* (1-10) RhV4S8 surface [P-1]: RPBE RPBE adsorption energy of H -0.02 eV
* manganese mononitride (MnN) [Cm], (010) facet: RPBE RPBE adsorption energy of H -0.56 eV, RPBE-calculated adsorption energy E_ads for OH 0.21 eV, RPBE ΔΔE_ads (H − OH) -0.77 eV
* (111) RhPt3Sb4 surface [P2/m], slab: large: RPBE RPBE adsorption energy of H 0.33 eV, RPBE adsorption energy of S -0.10 eV, RPBE adsorption energy difference E_ads(H) − E_ads(S) 0.43 eV
* (001) TmNi2Si2 surface [I4/mmm]: RPBE RPBE adsorption energy of H -0.16 eV, RPBE adsorption energy of S -2.80 eV, RPBE adsorption energy difference E_ads(H) − E_ads(S) 2.64 eV
* (001) La3Ni8P8 surface [P4/mmm]: RPBE RPBE adsorption energy of H -0.16 eV
* (110) Nb5Bi4 surface [I4/m], slab: large: RPBE RPBE adsorption energy of H 0.25 eV, RPBE-calculated adsorption energy E_ads for OH -0.53 eV, RPBE ΔΔE_ads (H − OH) 0.78 eV
* (100) Mn8Ge surface [Cmcm], slab: large: RPBE (remark: relaxed again to an a axis 10% shorter than its try's) RPBE adsorption energy of H -0.48 eV
* delta-WN [P-6m2], (0001) surface: RPBE RPBE adsorption energy of H -0.41 eV
* (100) ordered Li3Rh2Pt4Ge1.5Si1.5 surface [C2/m]: RPBE RPBE adsorption energy of H -0.43 eV, RPBE-calculated adsorption energy E_ads for OH 0.08 eV, RPBE ΔΔE_ads (H − OH) -0.51 eV
* CaZr20Nb6N27 [Fm-3m], (100) surface: RPBE RPBE adsorption energy of H 0.00 eV
* Sm2Mg2NiCuBi4 [Pmm2], (001) surface: RPBE (remark: relaxed again to a volume 13% larger than its try's) RPBE adsorption energy of H 0.32 eV
* Mo4CdSnB4 [I-42m], (001) surface, slab: large: RPBE RPBE adsorption energy of H 0.41 eV
* palladium phosphide sulfide (PdPS) [Pbcn], (100) facet, slab: large: RPBE RPBE adsorption energy of H 1.36 eV, RPBE adsorption energy of S 1.44 eV, RPBE adsorption energy difference E_ads(H) − E_ads(S) -0.08 eV
* (20-1) Y2Bi2O surface [C2/m]: RPBE RPBE adsorption energy of H 0.05 eV
* (110) LiMgPdSn-type MnFeCoSi surface, slab: large: RPBE RPBE adsorption energy of H -0.73 eV, RPBE adsorption energy of N -0.92 eV, RPBE adsorption energy difference E_ads(H) − E_ads(N) 0.19 eV
* (001) Ti3PdSb7 surface [Pnma]: RPBE RPBE adsorption energy of H -0.08 eV, RPBE adsorption energy of N -0.47 eV, RPBE adsorption energy difference E_ads(H) − E_ads(N) 0.39 eV
* (001) Cu5ZnGa2 surface [Pmm2], slab: large: RPBE (remark: relaxed again to a volume 8% larger than its try's) RPBE adsorption energy of H -0.12 eV, RPBE-calculated adsorption energy E_ads for CH3 1.00 eV, RPBE ΔΔE_ads (H − CH3) -1.12 eV
* RuAs [Pnma], (011) surface: RPBE RPBE adsorption energy of H -0.10 eV
* (112) Ti2AuGa5 surface [P4/mmm]: RPBE RPBE adsorption energy of H 0.04 eV
* (301) FePt8 surface [I4/mmm], slab: large: RPBE RPBE adsorption energy of H -0.35 eV, RPBE adsorption energy of O 1.15 eV, RPBE adsorption energy difference E_ads(H) − E_ads(O) -1.50 eV
* In5Bi3O [I4/mcm], (001) surface: RPBE (remark: relaxed again to a c axis 6% longer than its try's) RPBE adsorption energy of H -0.07 eV, RPBE-calculated adsorption energy E_ads for OH 0.10 eV, RPBE ΔΔE_ads (H − OH) -0.16 eV
* (01-12) Li2Fe3Ni18B6 surface [R-3m]: RPBE RPBE adsorption energy of H -0.58 eV, RPBE-calculated adsorption energy E_ads for OH -0.76 eV, RPBE ΔΔE_ads (H − OH) 0.17 eV
* (0001) Ni4GaSi7 surface [R3m], slab: large: RPBE RPBE adsorption energy of H -0.14 eV, RPBE-calculated adsorption energy E_ads for CO 0.00 eV, RPBE ΔΔE_ads (H − CO) -0.14 eV
* (010) Ta10PdAu9N8 surface [Pmm2], slab: large: RPBE RPBE adsorption energy of H -0.27 eV, RPBE-calculated adsorption energy E_ads for OH 1.00 eV, RPBE ΔΔE_ads (H − OH) -1.27 eV
* Mo5SiAs2 [I4/mcm], slab: large: RPBE RPBE adsorption energy of H -0.64 eV, RPBE adsorption energy of N -1.06 eV, RPBE adsorption energy difference E_ads(H) − E_ads(N) 0.42 eV
* forsterite (dimagnesium silicate), (100) facet: RPBE RPBE adsorption energy of H 1.59 eV
* (111) LiRhZnGe surface [F-43m]: RPBE RPBE adsorption energy of H -0.03 eV
* (001) V8GeSi8As7 surface [P4mm], slab: large: RPBE RPBE adsorption energy of H 0.10 eV, RPBE-calculated adsorption energy E_ads for OH 0.04 eV, RPBE ΔΔE_ads (H − OH) 0.06 eV
* Mg3Cu2 [P4_132]: RPBE RPBE adsorption energy of H -0.26 eV, RPBE adsorption energy of O -1.94 eV, RPBE adsorption energy difference E_ads(H) − E_ads(O) 1.68 eV
* Pt2ZnGa [I4/mmm], (112) surface: RPBE RPBE adsorption energy of H -0.17 eV
* (10-10) TiCuSn surface [P6_3mc], slab: large: RPBE RPBE adsorption energy of H -0.62 eV
* (112) ordered Zr0.5Ti0.5Al3 surface [P4/mmm], slab: large: RPBE RPBE adsorption energy of H -0.47 eV